DFT results

r2SCAN gives Zn2SnP2Te (I-4m2) a net magnetization of 0.00 μ_B/atom.

r²SCAN+U predicts that MnFeF5 (C2/c) has a net magnetization of 0.00 μ_B/atom.